- Mg-Ru-Sn compound Mg$_{2}$RuSn [P6$_{3}$/mmc]: DFT-HSE06 theoretical band gap 0.00 eV
- barium tantalum niobium oxide BaTaNbO$_{6}$ [Cm]: r²SCAN+rVV10 theoretical band gap 4.07 eV
- Rh-In compound RhIn$_{2}$ [Cmc2$_{1}$], +3% uniaxial deformation along [001], cell otherwise fixed: MS-B86bl theoretical band gap 0.00 eV
- Fr$_{2}$Na$_{3}$I$_{2}$Cl$_{3}$ [Cm]: HISS theoretical band gap 4.95 eV